First-principles data

## LaAlO3 with an amorphous structure, reaction La-O + H2O → La-OH + H-O of one molecule with one La-O bond, at one 2.48 Å bond picked as typical, with the attacked La bonded to 8 O, and the leaving O to 4 La at angles of 94°, 98° and 147° to the bond
r²SCAN+rVV10 results
remark: this method missed its lab check on reaction energies; a learned potential made the glass; other bonds change too; the search is unsure in glasses with a metal; the attacked bond doesn't fully break
ΔG_rxn (25 °C, each gas at 1 bar): 0.13 eV
ΔG_rxn (400 °C, each gas at 1 bar): 0.78 eV
ΔG_rxn (900 °C, each gas at 1 bar): 1.61 eV

## a-SiCN:H (21 at.% H, Si46N32C26H28), reaction Si-H + HF → Si-F + H2 of one molecule with one Si-H bond, at one 1.49 Å bond picked as typical, with the attacked Si bonded to H at 1.49, N at 1.80, C at 1.88 and C at 1.96 Å, and the leaving H to 1 Si
r²SCAN+rVV10 results
remark: this method missed its lab check on reaction energies; the glass is a bond-switching model; this glass's gap and easiest reactions may be those of defects
Gibbs energy of reaction ΔrG (25 °C, by-product as a free gas, all partial pressures 1 bar): -1.58 eV
Gibbs energy of reaction ΔrG (400 °C, by-product as a free gas, all partial pressures 1 bar): -1.50 eV
Gibbs energy of reaction ΔrG (900 °C, by-product as a free gas, all partial pressures 1 bar): -1.42 eV

## amorphous SiOC (9 at.% C, no H, modeled as Si42C10O64), reaction Si-C + H2 → Si-H + H-C of one molecule with one Si-C bond, at one 1.98 Å bond picked for a low transition state and for a low product, with the attacked Si bonded to 3 O and 1 C, and the leaving C to 4 Si at angles of 108°, 108° and 120° to the bond
r²SCAN+rVV10 results
remark: this method missed its lab check on reaction energies; the glass is a bond-switching model
ΔG_rxn (25 °C, each gas at 1 bar): -0.70 eV
ΔG_rxn (400 °C, each gas at 1 bar): -0.18 eV
ΔG_rxn (900 °C, each gas at 1 bar): 0.53 eV

## amorphous SiBCN with 8% H (modelled as Si28B24N54C8H10), reaction Si-C + H2O → Si-OH + H-C of one molecule with one Si-C bond, at one 1.93 Å bond picked for a low transition state, with the attacked Si bonded to 3 N and 1 C, and the leaving C to 2 B and 2 Si at angles of 95°, 112° and 129° to the bond
r²SCAN+rVV10 results
remark: this method missed its lab check on reaction energies; the glass is a bond-switching model; this glass's gap and easiest reactions may be those of defects
ΔG_rxn (25 °C, each gas at 1 bar): -0.75 eV
ΔG_rxn (400 °C, each gas at 1 bar): -0.09 eV
ΔG_rxn (900 °C, each gas at 1 bar): 0.75 eV